Within DFT (PBEsol), the rubidium lithium bismuth antimonide Rb4Li2BiSb (space group Amm2) (remark: doubtful) is found to have a hole mass (harmonic mean over directions) of 2.836 m_e.

Within AM05+SOC, TiZrSe3Te (space group P3m1) is found to have a density of states within about 0.2 eV of the Fermi level of 0.278 states/eV per atom.

Within HISS+SOC, the titanium carbide Ti3C2 (space group C2/m) is found to have a density of states within about 0.2 eV of the Fermi level of 0.316 states/eV per atom.

Within PET-OMat-S+D3(BJ) (machine-learned potential), the gallium aluminum nitride GaAl2N3 (space group Imm2) is found to have a formation energy of -1.23 eV per atom.